Simulation summary

monoclinic ZrO2 (P21/c), In on Zr's site, charge +1, spin 1, about C1 symmetry, nucleus: Zr with 7 O at 2.08 to 2.21 Å, 3.75 Å from the atom with the most spin by PBEsol on HSE06 geometries (remark: a lower, rearranged state exists; the isotropic part lacks core polarization) => ⁹¹Zr anisotropic hyperfine coupling constant b (A∥ = a + 2b) -0.21 MHz